DFT results

| Formula | Symmetry | Theory | Calculated electronic band gap [eV] | experimental value |
|---|---|---|---|---|
| MgBr2 | I-42d | GGA-PBEsol | 4.1 | MgBr2 (P-3m1): band gap = 8.2 eV |